{"compound": "Ti2WSi2 (111) surface", "space_group": "P4/mbm", "method": "PBEsol", "surface energy γ [J/m²]": 2.5}
{"compound": "As4S4 (021) surface", "space_group": "C2/c", "method": "r2SCAN", "surface energy γ [J/m²]": 0.1}
{"compound": "Fe5(PO4)4 (01-1) surface", "space_group": "P-1", "method": "r2SCAN", "surface energy γ [J/m²]": 0.8}
{"compound": "TeSe3O (001) surface", "space_group": "P1", "method": "r²SCAN+rVV10", "surface energy γ [J/m²]": 0.2}
{"compound": "Cd2Sn2SbP3 (001) surface", "space_group": "C2", "method": "r²SCAN+rVV10", "remark": "may be polar", "surface energy γ [J/m²]": 0.8}
{"compound": "Y4Ti3SnO14 (11-20) surface", "space_group": "R-3m", "method": "r2SCAN", "surface energy γ [J/m²]": 1.4}
{"compound": "GdMgAu (10-11) surface", "space_group": "P-62m", "method": "r2SCAN", "surface energy γ [J/m²]": 1.1}
{"compound": "Y3Pd2 (11-20) surface", "space_group": "R-3", "method": "r2SCAN", "surface energy γ [J/m²]": 1.1}